Computed values

Compound  Symmetry  System  Functional  Density of states within about 0.2 eV of the Fermi energy [states/eV per atom]  Energy relative to the unstrained structure [meV/atom]  Mean in-plane stress σ∥ (positive = tensile) [GPa]
HfTi2Si2  I4/mmm  +2.4% biaxial strain in the (110) plane  PBE  0.707  15.22  6.066